First-principles data

RPBE//rev-vdW-DF2 gives the reaction RuO(acac)* → RuO* + acac* on Ru(10-11) (acac: acetylacetonate) (remark: this method puts whole depositions too far uphill) a reaction energy (each species adsorbed separately) of -0.14 eV.

optB88-vdW//rev-vdW-DF2 predicts that the dissociation of adsorbed CH3C(O)CC(CH2)O into adsorbed CH3C(O)CC(CH)O and H on Mo(110) (remark: not checked against measurements) has a reaction energy (each species adsorbed separately) of -0.07 eV.